Computed values

SevenNet-l3i5 (machine-learned potential) predicts that orthorhombic Ru3Ir4Co in Amm2, no. 38 has a formation energy per atom of 0.01 eV per atom.

r2SCAN gives trigonal PdTi7Ge4 in P-3m1, no. 164 (remark: doubtful: it includes the strain energy of another functional's geometry) a formation energy per atom of -0.57 eV per atom.

r2SCAN predicts that BaMnOsO6 in P-31c (remark: doubtful) has a formation energy per atom of -1.92 eV per atom.

LDA gives Li2GeF6 in P321 (remark: doubtful: it includes the strain energy of another functional's geometry) a formation energy per atom of -2.96 eV per atom.

RPA@r²SCAN predicts that trigonal Au2In2Sn in P-3m1, no. 164 has a formation energy per atom of -0.12 eV per atom.

SevenNet-0 (machine-learned potential) predicts that tetragonal Ni2PdAl in P4/mmm, no. 123 has a formation energy per atom of -0.48 eV per atom.

HSE06 predicts that TaCoPd6 in P-6m2 (remark: doubtful: it includes the strain energy of another functional's geometry) has a formation energy per atom of -0.42 eV per atom.

LAK predicts that rhombohedral KBi2NbO6 in R3, no. 146 (remark: doubtful: it includes the strain energy of another functional's geometry) has a formation energy per atom of -2.00 eV per atom.

MACE-MPA-0 (machine-learned potential) predicts that Ca2SnMg2Se5 in I4mm has a formation energy per atom of -1.35 eV per atom.

PBEsol gives BiTiO3 in P63/mmc a formation energy per atom of -2.04 eV per atom.

PBEsol predicts that hexagonal Lu3InN2 in P63/mmc, no. 194 has a formation energy per atom of -1.45 eV per atom.

LDA gives orthorhombic RuSb4 in C2221, no. 20 a formation energy per atom of -0.09 eV per atom.

SCAN+rVV10 gives orthorhombic Cu2CoO3 in Pmmn, no. 59 (remark: doubtful: it includes the strain energy of another functional's geometry) a formation energy per atom of -0.89 eV per atom.

OFR2 gives tetragonal IrCo2Ni in I4/mmm, no. 139 (remark: doubtful: it includes the strain energy of another functional's geometry) a formation energy per atom of 0.06 eV per atom.

SevenNet-l3i5 (machine-learned potential) predicts that Sc5RhPd4 in P4/mmm has a formation energy per atom of -0.94 eV per atom.

LDA gives hexagonal W3TiSe8 in P-6m2, no. 187 (remark: doubtful: it includes the strain energy of another functional's geometry) a formation energy per atom of -0.69 eV per atom.

HSE06 gives Al3NAs2 in P-3m1 a formation energy per atom of -0.19 eV per atom.

r2SCAN predicts that tetragonal In3PAs2 in P4/mmm, no. 123 has a formation energy per atom of 0.23 eV per atom.

PBEsol predicts that tetragonal LaAgIn4Ga2 in P4/mmm, no. 123 has a formation energy per atom of -0.30 eV per atom.

PBEsol gives orthorhombic BeAg2PbTe4 in Ama2, no. 40 a formation energy per atom of -0.05 eV per atom.

SCAN+rVV10 predicts that tetragonal LiIn3Sb2Te2 in P-4m2, no. 115 has a formation energy per atom of -0.41 eV per atom.

PBEsol gives Tl3VO4 in Imm2 a formation energy per atom of -1.55 eV per atom.

WC gives Co4Ga3Pb in P4/mmm (remark: doubtful: it includes the strain energy of another functional's geometry) a formation energy per atom of -0.04 eV per atom.

TPSS gives orthorhombic Hf2WRu3Si3 in Amm2, no. 38 (remark: doubtful: it includes the strain energy of another functional's geometry) a formation energy per atom of -0.73 eV per atom.

HSE06 gives tetragonal La2CoO4 in I4/mmm, no. 139 (remark: doubtful: it includes the strain energy of another functional's geometry) a formation energy per atom of -2.92 eV per atom.

AM05 gives orthorhombic Ge3SeTe2 in Immm, no. 71 a formation energy per atom of -0.12 eV per atom.

r2SCAN gives ZnPbP2 in Aem2 a formation energy per atom of -0.06 eV per atom.

PET-OMat-S (machine-learned potential) predicts that monoclinic As2InSe4Cl in C2/m, no. 12 has a formation energy per atom of -0.31 eV per atom.

PET-OMat-S (machine-learned potential) gives monoclinic ZrVSe4 in P2/m, no. 10 (remark: doubtful: it includes the strain energy of another functional's geometry) a formation energy per atom of -0.96 eV per atom.

AM05 predicts that HfZrTiSiSe8 in I-4 (remark: doubtful: it includes the strain energy of another functional's geometry) has a formation energy per atom of -0.86 eV per atom.

optPBE-vdW gives orthorhombic Hf2MoTiO8 in C222, no. 21 a formation energy per atom of -3.15 eV per atom.

PET-OMat-S (machine-learned potential) predicts that Mo2Fe3Al in P4/mmm has a formation energy per atom of -0.06 eV per atom.